| crystal | system | functional | remark | result |
|---|---|---|---|---|
| the reaction Ru(Me-amd)2(CO)2* → Ru(Me-amd)(CO)2* + Me-amd* on Ru(0001) precovered with 4.4 C2H5 per nm² | 1.59 nm² cell, Me-amd: N,N'-dimethylacetamidinate | harmonic transition-state theory on RPBE//rev-vdW-DF2 | the layer rearranges into a higher form than its reference, and a lower one may exist; the search may have missed a lower arrangement of the layer; DFT didn't follow the whole path; may be too fast, as any rise to the separated fragments isn't counted | log10 of the reaction probability per collision from the gas (300 °C, if the layer doesn't block it) -38.4 |
| reaction Rh(C2H4)2(acac)* → Rh(C2H4)(acac)* + C2H4* on Rh(111) precovered with 11.4 Al per nm² | 1.57 nm² cell, acac: acetylacetonate | harmonic transition-state theory on RPBE//rev-vdW-DF2 | the layer has a lower arrangement that the search missed; the barrier may be far too high, as the path may not begin at the reactant's lowest pose; the surface itself rearranges; the search may have missed a lower arrangement of the layer; may be too fast, as any rise to the separated fragments isn't counted | log10 of the reaction probability per collision from the gas (300 °C) 0.0 |